Calculated properties

- Au3SnSr2Zn4 (P-4m2), Ba at the Sr position (Ba_Sr), 12.5% Ba: r2SCAN meta-GGA density of states within about 0.4 eV of the Fermi level 0.423 states/eV per atom
- HfZr3Se6Te2 (P3m1): rVV10 density of states within about 0.4 eV of the Fermi level 0.222 states/eV per atom
- Ga2MnRh2Ru (Cm): HSE12s density of states within about 0.4 eV of the Fermi level 0.326 states/eV per atom, spin polarisation near the Fermi level 29.04 %, largest spin moment on one atom 4.337 μB
- Mo2NbS10Ta2 (P1): HSE06+D3(BJ) density of states within about 0.4 eV of the Fermi level 0.252 states/eV per atom
- C38-type manganese aluminum germanide, Sn at the Ge position (Sn_Ge), 12.5% Sn: r2SCAN meta-GGA density of states within about 0.4 eV of the Fermi level 0.370 states/eV per atom, spin polarisation near the Fermi level 24.72 %, net spin moment of the cell 19.23 μB, largest spin moment on one atom 2.765 μB
- AgAuPdSc (I-4m2), neutral Au on the Sc site (Au_Sc), 32-atom cell: r2SCAN meta-GGA density of states within about 0.4 eV of the Fermi level 0.406 states/eV per atom
- Ba2MgSbO6 (Fm-3m), P substituting for Sb, 1 in 4: SCAN+rVV10 (remark: doubtful: the average over energy may be far from the value at the Fermi level itself, and can even change the other way) density of states within about 0.4 eV of the Fermi level 0.543 states/eV per atom
- AsIn3Sb2 (C2/m): SG4 density of states within about 0.4 eV of the Fermi level 0.396 states/eV per atom
- Pd7ZnAs2Te2 (I4/mmm), neutral Pd vacancy (10-fold site), 24-atom cell: r2SCAN meta-GGA density of states within about 0.4 eV of the Fermi level 0.415 states/eV per atom
- CdS4Sn3 (Pm-3m): BLYP density of states within about 0.4 eV of the Fermi level 0.158 states/eV per atom
- CrFeRh14 (P4/mmm), neutral missing Rh atom (V_Rh) (site 2 of 5), 32-atom cell: r2SCAN+rVV10 density of states within about 0.4 eV of the Fermi level 1.158 states/eV per atom, spin polarisation near the Fermi level 12.32 %, largest spin moment on one atom 3.392 μB
- CN7Zr8 (P4/mmm), neutral missing N atom (V_N) (site 3 of 4), 32-atom cell: rMS-RPBEl density of states within about 0.4 eV of the Fermi level 0.318 states/eV per atom
- Cu3Ni6SbSn2 (P-3m1), Pd at the Ni position (Pd_Ni) (next to 4 Cu, 1 Sb and 3 Sn), 1 in 24: r2SCAN meta-GGA density of states within about 0.4 eV of the Fermi level 0.514 states/eV per atom
- Ni3Bi2Se2 (I213), neutral Se vacancy, 28-atom cell: rMS-RPBEl density of states within about 0.4 eV of the Fermi level 0.400 states/eV per atom
- Se4Ti5 (I4/m), In at the Ti position (In_Ti) (12-fold site), 1 in 15: DFT (PBEsol) density of states within about 0.4 eV of the Fermi level 0.673 states/eV per atom
- AlCo2Si2 (P-3m1), Nb at the Al position (Nb_Al), 1 in 6: r2SCAN meta-GGA density of states within about 0.4 eV of the Fermi level 0.284 states/eV per atom
- InOSr3 (Pmma), neutral missing O atom (V_O), 30-atom cell: SOGGA density of states within about 0.4 eV of the Fermi level 0.649 states/eV per atom
- FeNb3Zr2 (R-3m), Co at the Fe position (Co_Fe), 1 in 4: mBEEF density of states within about 0.4 eV of the Fermi level 0.914 states/eV per atom
- Ca2Pt3AlGe4 (P-4m2), neutral Pt vacancy (8-fold site), 30-atom cell: r2SCAN meta-GGA density of states within about 0.4 eV of the Fermi level 0.376 states/eV per atom
- MgRuSi4 (Fmmm), neutral Si on the Ru site (Si_Ru), 24-atom cell: r2SCAN+rVV10 density of states within about 0.4 eV of the Fermi level 0.315 states/eV per atom
- C6Nb5Ti (C2/m), neutral missing Nb atom (V_Nb) (site 3 of 3), 36-atom cell: DFT (PBEsol) density of states within about 0.4 eV of the Fermi level 0.306 states/eV per atom
- orthorhombic CuO2Sr, Sb at the Cu position (Sb_Cu), 1 in 8: r2SCAN meta-GGA density of states within about 0.4 eV of the Fermi level 0.224 states/eV per atom
- Sr3Zn3Al (P-1), neutral Zn-on-Sr antisite (7-fold site), 28-atom cell: TM density of states within about 0.4 eV of the Fermi level 0.669 states/eV per atom
- ordered Hf2Mo0.75W0.25Pb (I4/mmm): DFT (PBEsol) density of states within about 0.4 eV of the Fermi level 0.516 states/eV per atom, energy of mixing from Hf2MoPb and Hf2WPb in the P4/mmm structure -0.219 meV/atom
- IrNi3Rh3W (P-4m2): r2SCAN meta-GGA density of states within about 0.4 eV of the Fermi level 1.026 states/eV per atom, spin polarisation near the Fermi level -23.10 %, largest spin moment on one atom 0.733 μB
- Mg2PdPt (Cmmm), Au at the Pt position (Au_Pt), 25% Au: LAK density of states within about 0.4 eV of the Fermi level 0.260 states/eV per atom
- InY2Zn2 (P4/mbm), Lu at the Y position (Lu_Y), 1 in 12: HSE06 hybrid DFT density of states within about 0.4 eV of the Fermi level 0.534 states/eV per atom
- SrAu6Ga2 (C2/m): r2SCAN meta-GGA density of states within about 0.4 eV of the Fermi level 0.327 states/eV per atom
- GeSi7Ti3W (P2), neutral missing Ti atom (V_Ti) (next to 10 Si, 2 Ti and 2 W), 36-atom cell: r2SCAN+SOC density of states within about 0.4 eV of the Fermi level 0.325 states/eV per atom
- Ga5GeIn2P2Sb6 (Cm), middle pair: DFT (PBEsol) density of states within about 0.4 eV of the Fermi level 0.095 states/eV per atom, interaction energy of the pair (negative for attraction) -0.236 eV
- FeGeNi2O6 (R3): HSE06 hybrid DFT density of states within about 0.4 eV of the Fermi level 0.186 states/eV per atom, spin polarisation near the Fermi level 100 %, largest spin moment on one atom 4.132 μB
- GeLa4P2Se (P2/m), neutral interstitial O (O_i), 32-atom cell: r2SCAN+SOC density of states within about 0.4 eV of the Fermi level 0.261 states/eV per atom